{"compound": "trigonal Zr18SnAs9Te17", "space_group": "P3m1", "method": "DFT (r2SCAN)", "remark": "the magnetic order is undecided", "max. atomic moment [μ_B]": 0.24, "saturation magnetisation μ_0M_s [T]": 0.01, "magnitude of the spin polarisation P at the Fermi energy [%]": 5}
{"compound": "rhombohedral YAl3C3", "space_group": "R-3m", "method": "DFT (r2SCAN)", "net magnetic moment μ [μB per atom]": 0.00}
{"compound": "rhombohedral SrTa2As2O9", "space_group": "R-3m", "method": "DFT (r2SCAN)", "heat of formation [eV/atom]": -2.51}
{"compound": "LiLaAg15Ga8Al7Se32", "space_group": "P2", "system": "compare: mixture", "method": "DFT (LDA)", "calculated LDA band gap [eV]": 0.72}
{"compound": "orthorhombic GeBr2(001) surface", "space_group": "Pnma", "method": "r2SCAN+rVV10", "surface energy σ [J/m²]": 0.09}
{"compound": "cubic YNi4Zn", "space_group": "F-43m", "method": "DFT (r2SCAN)", "calculated bandgap energy [eV]": 0.00}
{"compound": "tetragonal RbYThTiO6", "space_group": "P4/nmm", "method": "r2SCAN+rVV10", "G [GPa]": 55, "elastic modulus [GPa]": 142}
{"compound": "CaMn3Si2O8", "space_group": "Pmn21", "method": "r2SCAN+U", "G [GPa]": 51, "elastic modulus [GPa]": 134}
{"compound": "tetragonal Li2Zn5TiS8", "space_group": "P-4", "method": "DFT (r2SCAN)", "density [g/cm^3]": 3.35, "cohesive energy [eV/atom]": 3.54}
{"compound": "hexagonal Ti5Sn4", "space_group": "P6_3/mcm", "method": "DFT (r2SCAN)", "heat of formation [eV/atom]": -0.38}
{"compound": "TaCo5", "space_group": "Pmmn", "method": "DFT (r2SCAN)", "K0 [GPa]": 207}
{"compound": "tetragonal SrGa4", "space_group": "I4/mmm", "method": "DFT (r2SCAN)", "net magnetic moment μ [μB per atom]": 0.00}